Calculated properties

compound, functional, first-neighbour Cu distance at the step foot [Å], AIM atomic charge at the step's foot [e], unsigned Hirshfeld atomic spin moment at the foot of the step [Bohr magnetons]
In adatom at a close-packed Cu(100) step, r2SCAN+rVV10, 2.66, 0.32, 0.00